trigonal WSiC₂ (P3m1, #156), -2.4% (10-10) biaxial strain; PET-MAD-S 1.6 (machine-learned potential); E_strained − E_unstrained 18.59 meV atom⁻¹; average in-plane normal stress (+ tensile, − compressive) -11.08 GPa
Bi2Sb2Se3TeS2, sheet; PBEsol; calculated electronic band gap 0.53 eV
cubic TiNbCl₆ (Fm-3m, #225), at p = 1 GPa; PBEsol; length of lattice vector a 9.470 Å; volumetric mass density 2.764 g/cm³; mean NN distance 2.356 Å; shortest Cl–neighbor distance in the first coordination shell 2.352 Å; distance from Cl to its farthest first-shell neighbor 2.383 Å; relative change in volume ΔV/V0 -1.630 %
CaH₄ZnO₄, nanosheet, biaxial in-plane strain ε = +0.5%; PBE; calculated minimum direct band gap 2.892 eV
rhombohedral LiAgO (R3m, #160); HSE06; calculated electronic band gap 0.00 eV
MoReS₂Se₂, nanosheet, biaxial in-plane strain ε = -0.75%; PET-MAD-S 1.6 (machine-learned potential); E_strained − E_unstrained 1.277 meV atom⁻¹; average in-plane stress (tensile positive) -0.928 N/m
V2GeSn (R3m); PBEsol; formation energy from the elements 0.43 eV/atom
tetragonal TbRhSi₃ (I4mm, #107), under biaxial strain of +1.5% in the (001) plane, other dimensions fixed; PBE; average DOS within approximately ±0.2 eV of the Fermi level 2.184 states/eV per atom; spin polarization near EF -86.11 %; maximum local spin moment 5.701 μ_B; E_strained − E_unstrained 37.30 meV atom⁻¹; average in-plane normal stress (+ tensile, − compressive) 3.856 GPa